## a shorted capacitor of tetragonal (P4mm) PbZr0.5Ti0.5O3 (001) between SrO-ended SrVO3(001) electrodes, 17 cation planes thick, ending in (Zr,Ti)O2, ordered alloy, cubic perovskite SrVO3 strained to fit the film, abrupt single-domain model
RPBE on r2SCAN+rVV10 geometries results
remark: the same calculation in HSE06 missed its lab check; sensitive to spin; carriers spilled into the film in r2SCAN+rVV10, so barriers and fields reflect a pinned band edge, not the interface
φ_Bn at the interface where P points from the electrode into the film: 1.41 eV
φ_Bn at the interface where P points from the film into the electrode: -0.32 eV
p-type SBH (polarization away from the interface): 1.12 eV
hole Schottky barrier height with polarization pointing toward the interface: 2.85 eV

## HfS2-on-GaS bilayer (parallel, AbbA BcA → AbbA CaB sliding), sites lettered from the bottom, anions in capitals, strained to a common lattice
optB86b-vdW results
remark: not checked against measurements; this method probably binds layers somewhat too strongly
interlayer binding energy (in AbbA BcA stacking): 20.51 meV/Å²
sliding barrier out of AbbA BcA stacking: 18.71 meV per unit cell
sliding barrier per area (out of AbbA BcA stacking): 1.665 meV/Å²
sliding activation energy out of AbbA CaB stacking: 7.37 meV per unit cell